First-principles data

CaO in Fm-3m, no. 225, sheared along [110] on (001), cell otherwise free to relax; DFT-r2SCAN; distance between the Ca-O neighbours that the load stretches most (at 17.5% shear strain) 2.453 Å; distance between the Ca-O neighbours that the load stretches most (at 21% shear strain) 2.477 Å; distance between the Ca-O neighbours that the load stretches most (at 24.5% shear strain) 2.505 Å; distance between the Ca-O neighbours that the load stretches most (at 28% shear strain) 2.537 Å; distance between the Ca-O neighbours that the load stretches most (at 31.5% shear strain) 2.570 Å